Computed values

Crystal	Space group	Theory	Result
La2RhPdB2N2	P-4m2	PBEsol	lowest optical phonon at the zone centre (negative if imaginary) 109.8 cm⁻¹
Cu2 Li1 Y2	P4/mbm, no. 127	HSE06	calculated band gap 0.0 eV
Cs4 N8 Ta1 V3	P-4m2, no. 115	MACE-MPA-0 (machine-learned potential)	formation energy -0.8 eV/atom
Cl5 Mn1 Sc1	C2/c, no. 15	PBEsol	volume 27 Å³/atom